* Lu2Zn2O5 (P2/m): r²SCAN density 8.11 g cm⁻³, ΔE vs. competing phases 51 meV atom⁻¹, E_coh 5.69 eV per atom
* NaCdOF (P4/mmm): r2SCAN+rVV10 net magnetic moment μ 0.0 μB per atom
* trigonal YbBr2 (No. 164): r2SCAN+rVV10 net magnetic moment μ 0.0 μB per atom
* orthorhombic KMgZnSbTe (No. 62): HSE06+D3 net magnetic moment μ 0.0 μB per atom